InGaZnO4 (amorphous, quench rate = 270 K/ps), O atom (bonded to 2 Ga and 1 Zn; 3.25 Å from the defect) at interstitial H (charge -1; as a hydroxyl; nearest metals Zn at 2.4 Å, Ga at 2.4 Å, Ga at 2.5 Å, In at 2.7 Å and Zn at 2.7 Å); DFT-r2SCAN (remark: not checked against measurements; a learned potential made the glass; the structure isn't a minimum in HSE06; it may ionize in a larger cell; metals trap two of the electrons, and in HSE06 such forms are almost never as stable as charge +1; without the cell's charged background, about 0.2 eV higher per unit of positive charge; with the core hole its sign may differ); initial-state O 1s binding-energy shift (relative to its element's mean in the defect-free film): 0.23 eV; initial-state O 1s binding-energy shift (relative to the same atom without the defect): 0.02 eV
amorphous Ga2O3, O atom (neighbours Ga at 1.84 Å (which has 5 O), Ga at 1.86 Å (4 O), Ga at 1.88 Å (5 O); 2.57 Å from the defect) at interstitial H (charge -1; as H on metal; nearest metals Ga at 1.6 Å, Ga at 2.8 Å, Ga at 2.9 Å, Ga at 3.0 Å and Ga at 3.2 Å); DFT-r2SCAN (remark: not checked against measurements; a learned potential made the glass; usually not the lowest form at this charge; without the cell's charged background, about 0.2 eV higher per unit of positive charge; with the core hole its sign may differ); initial-state O 1s binding-energy shift (relative to its element's mean in the defect-free film): -0.40 eV; initial-state O 1s binding-energy shift (relative to the same atom without the defect): -0.77 eV